Computed values

According to LDA (VWN), trigonal Y$_{3}$AgIr$_{2}$ [P-3m1] (remark: doubtful: it includes the strain energy of another functional's geometry) has an YIr–YAg mixing energy (Pm-3m endmembers as reference) of -48.32 meV atom⁻¹.